{"compound": "In2SeS", "space_group": "Cm", "method": "MACE-MPA-0+D3(BJ) (machine-learned potential)", "total energy with respect to the P21/m-ordered phase [meV per atom]": -0.436}